First-principles data

At the r2SCAN meta-GGA level, a Zn atom (neighbours O at 1.85, 1.88, 2.08 and 2.09 Å; nearest metal In at 3.10 Å; 2.75 Å from the defect) at interstitial H (charge +1; as a hydroxyl; nearest metals In at 2.4 Å, In at 2.6 Å, Zn at 2.8 Å, Zn at 2.8 Å and Ga at 2.8 Å) in amorphous InGaZnO4 (cooled at 270 K/ps) (remark: not checked against measurements; a learned potential made the glass; without the cell's charged background, about 0.2 eV higher per unit of positive charge; with the core hole its sign may differ) shows an initial-state zinc 1s core-electron binding energy minus its mean value in the film without defects of -0.06 eV and an initial-state chemical shift of the Zn 1s XPS binding energy from the same atom's defect-free value of 0.56 eV.